With r2SCAN+rVV10, we obtain for the reaction O-H* + Al2Me6 → O-Al2Me5* + CH4 (first ligand exchange) on SiO2(101) (α-cristobalite, 4.9 single silanols/nm²) (simulation box cross-sectional area: 1.63 nm2) a length of the newly formed Al–O bond in the product of 1.75 Å.

Calculations on the reaction AlMe3 → AlMe2* + Me* (dissociative adsorption) on bare MgO(100) (1.41 nm² cell) with r2SCAN+rVV10 yield an Al-O bond length of the newly formed bond in the product of 1.88 Å and a C-Mg bond length of the newly formed bond in the product of 2.16 Å.